N2H4(ads) → NH2NH(ads) + H(ads) on acetylacetonate-covered Ir(111) (1.9 ligands/nm²), 1.61 nm² cell, acac: acetylacetonate
functional: harmonic transition-state theory on RPBE//rev-vdW-DF2
log10 of the forward rate constant in s⁻¹ (200 °C): 3.0
log10 of the forward rate constant in s⁻¹ (300 °C): 4.6
log10 of the forward rate constant in s⁻¹ (400 °C): 5.7
log10 of the backward rate constant in s⁻¹ (300 °C, per site at unit coverages): 6.8